Computed values

When PbSrTe$_2$ [R$\bar{3}$m, No. 166] is calculated with r2SCAN+rVV10 shifted to the HSE06 gap, the n(E ⊥ c) at 589 nm is 3.58 and the refractive index n$_c$ at 589 nm is 3.40.
When Os$_3$MnLa$_5$O$_{16}$ [P$\bar{1}$, No. 2] is calculated with r2SCAN+U shifted to the HSE06 gap, the real part of the refractive index at 589 nm with the electric field 46° off the a axis is 2.55, the 589 nm refractive index along an indicatrix axis inclined at 40° to b is 2.68 and the RI at 589 nm (15° from the c axis) is 2.91.
We ran r2SCAN shifted to the HSE06 gap on Li$_5$S$_2$Cl [P2$_1$/c, No. 14] and found that its refractive index n$_c$ at 589 nm is 1.89, its refractive index n along [010] at λ = 589 nm is 1.89 and its n(589 nm) for E ⊥ bc is 1.90.
When Mg2MnBr6 [P-31m] is calculated with r2SCAN+U+rVV10 shifted to the HSE06 gap, the n(E ⊥ c) at 589 nm is 1.91 and the refractive index n$_c$ at 589 nm is 1.88.
When Cs2PrErSe4 [P2/m] is calculated with r2SCAN+rVV10 shifted to the HSE06 gap, the refractive index along c* at a wavelength of 589 nm is 2.37, the refractive index n along [010] at λ = 589 nm is 2.49 and the RI at 589 nm (along a) is 2.49.
We ran r2SCAN shifted to the HSE06 gap+SOC on ScBiTeO$_6$ [P$\bar{3}$1c, No. 163] and found that its n(E ⊥ c) at 589 nm is 2.24 and its refractive index n$_c$ at 589 nm is 2.21.
When MnS6F2 [C2/m] is calculated with r2SCAN+rVV10 shifted to the HSE06 gap, the refractive index (589 nm, nearly ⊥ ab plane) is 2.10, the refractive index n along [010] at λ = 589 nm is 2.49 and the real part of the refractive index at 589 nm with the electric field 3° off the a axis is 2.56.
We ran r2SCAN shifted to the HSE06 gap on LaYO$_2$CN$_2$ [P3m1, No. 156] and found that its n(E ⊥ c) at 589 nm is 1.88 and its refractive index n$_c$ at 589 nm is 2.23.
When FrBiCdCl6 [P312] is calculated with r2SCAN+rVV10 shifted to the HSE06 gap, the n(E ⊥ c) at 589 nm is 1.83 and the refractive index n$_c$ at 589 nm is 1.82.
We ran r2SCAN shifted to the HSE06 gap on BeCuAsO$_4$ [I$\bar{4}$, No. 82] and found that its n(E ⊥ c) at 589 nm is 1.93 and its refractive index n$_c$ at 589 nm is 1.83.
We ran r2SCAN shifted to the HSE06 gap on GaCa$_2$F$_7$ [Pnma, No. 62] and found that its RI at 589 nm (along a) is 1.44, its refractive index n along [010] at λ = 589 nm is 1.44 and its refractive index n$_c$ at 589 nm is 1.46.
When NaICl$_2$ [R$\bar{3}$m, No. 166] is calculated with r2SCAN+rVV10 shifted to the HSE06 gap, the n(E ⊥ c) at 589 nm is 1.63 and the refractive index n$_c$ at 589 nm is 2.46.
We ran r2SCAN+rVV10 shifted to the HSE06 gap on C$_{18}$H$_{42}$B$_{20}$ [P$\bar{1}$, No. 2] and found that its 589 nm refractive index along an indicatrix axis inclined at 51° to b is 1.69, its real part of the refractive index at 589 nm with the electric field 38° off the a axis is 1.70 and its RI at 589 nm (31° from the c axis) is 1.86.
We ran r2SCAN+U shifted to the HSE06 gap on TlAg2UCl8 [P-1] and found that its 589 nm refractive index along an indicatrix axis inclined at 6° to b is 1.94, its refractive index at 589 nm nearly normal to the bc plane is 2.07 and its refractive index (589 nm, nearly ⊥ ab plane) is 2.12.
We ran r2SCAN+U shifted to the HSE06 gap on NiLiAsO$_4$ [Imma, No. 74] and found that its RI at 589 nm (along a) is 1.92, its refractive index n along [010] at λ = 589 nm is 1.91 and its refractive index n$_c$ at 589 nm is 1.92.
We ran r2SCAN shifted to the HSE06 gap on Ta$_2$CaRb$_2$O$_7$ [I4/mmm, No. 139] and found that its n(E ⊥ c) at 589 nm is 1.96 and its refractive index n$_c$ at 589 nm is 2.02.
We ran r2SCAN+rVV10 shifted to the HSE06 gap on PON$_9$ [P2$_1$/c, No. 14] and found that its RI at 589 nm (8° from the c axis) is 1.66, its refractive index at 589 nm nearly normal to the bc plane is 1.87 and its refractive index n along [010] at λ = 589 nm is 2.00.
We ran r2SCAN+rVV10 shifted to the HSE06 gap on KHI [R3m, No. 160] and found that its n(E ⊥ c) at 589 nm is 1.77 and its refractive index n$_c$ at 589 nm is 1.78.
We ran r2SCAN+U shifted to the HSE06 gap on NaNiCo3O8 [C2/m] and found that its refractive index along c* at a wavelength of 589 nm is 2.20, its refractive index n along [010] at λ = 589 nm is 2.95 and its RI at 589 nm (along a) is 2.98.
When ScSrS$_2$F [P4/mmm, No. 123] is calculated with r2SCAN shifted to the HSE06 gap, the n(E ⊥ c) at 589 nm is 2.52 and the refractive index n$_c$ at 589 nm is 2.05.
We ran r2SCAN shifted to the HSE06 gap on Rh2(SO4)3 [R-3] and found that its n(E ⊥ c) at 589 nm is 2.02 and its refractive index n$_c$ at 589 nm is 2.00.
We ran r2SCAN+rVV10 shifted to the HSE06 gap on CuAg$_2$FrSe$_2$ [C2/m, No. 12] and found that its refractive index along c* at a wavelength of 589 nm is 2.29, its refractive index n along [010] at λ = 589 nm is 2.46 and its RI at 589 nm (along a) is 2.51.
When CuS$_2$Cl$_6$ [P$\bar{1}$, No. 2] is calculated with r2SCAN+rVV10 shifted to the HSE06 gap, the real part of the refractive index at 589 nm with the electric field 19° off the a axis is 2.07, the 589 nm refractive index along an indicatrix axis inclined at 19° to b is 2.79 and the refractive index (589 nm, nearly ⊥ ab plane) is 3.20.
When CmSb5O12 [R-3m] is calculated with r2SCAN shifted to the HSE06 gap, the n(E ⊥ c) at 589 nm is 2.05 and the refractive index n$_c$ at 589 nm is 2.04.
We ran r2SCAN+U shifted to the HSE06 gap on Mn$_5$Mg$_4$Te$_3$O$_{18}$ [C2/c, No. 15] and found that its RI at 589 nm (24° from the c axis) is 1.89, its real part of the refractive index at 589 nm with the electric field 26° off the a axis is 1.90 and its refractive index n along [010] at λ = 589 nm is 1.92.
When Ni$_2$AgAsO$_6$ [R3, No. 146] is calculated with r2SCAN+U shifted to the HSE06 gap, the n(E ⊥ c) at 589 nm is 2.25 and the refractive index n$_c$ at 589 nm is 2.70.
We ran r2SCAN+rVV10 shifted to the HSE06 gap on C$_{18}$H$_{18}$SiSn [P$\bar{1}$, No. 2] and found that its 589 nm refractive index along an indicatrix axis inclined at 45° to b is 1.78, its real part of the refractive index at 589 nm with the electric field 27° off the a axis is 1.85 and its refractive index at 589 nm for light polarized in a second direction, also 45° from b is 1.93.
When zinc fluoride [P4$_2$/nmc, No. 137] is calculated with r2SCAN shifted to the HSE06 gap, the n(E ⊥ c) at 589 nm is 1.54 and the refractive index n$_c$ at 589 nm is 1.52. In the lab, ZnF2 (P42/mnm) shows a refractive index of 1.495 (at 589 nm, in the basal plane) and a refractive index of 1.526 (at 589 nm, along c).
We ran r2SCAN+rVV10 shifted to the HSE06 gap on ordered CsI$_{0.75}$Br$_{0.25}$ [Cmmm, No. 65] and found that its RI at 589 nm (along a) is 1.72, its refractive index n along [010] at λ = 589 nm is 1.71 and its refractive index n$_c$ at 589 nm is 1.71.
When BaSr2OsO6(O2) [P2/m] is calculated with r2SCAN shifted to the HSE06 gap, the refractive index (589 nm, nearly ⊥ ab plane) is 2.50, the refractive index n along [010] at λ = 589 nm is 2.45 and the real part of the refractive index at 589 nm with the electric field 3° off the a axis is 2.97.
We ran r2SCAN shifted to the HSE06 gap on barium tetrafluoroberyllate [Pnma, No. 62] and found that its RI at 589 nm (along a) is 1.48, its refractive index n along [010] at λ = 589 nm is 1.47 and its refractive index n$_c$ at 589 nm is 1.48. Experiment gives BaBeF4 (phase not stated) a refractive index of 1.447 (at 589 nm, least principal value).
When C$_3$H$_5$N$_5$ [P2$_1$/c, No. 14] is calculated with r2SCAN+rVV10 shifted to the HSE06 gap, the refractive index n along [010] at λ = 589 nm is 1.59, the RI at 589 nm (47° from the c axis) is 1.79 and the real part of the refractive index at 589 nm with the electric field 37° off the a axis is 2.08.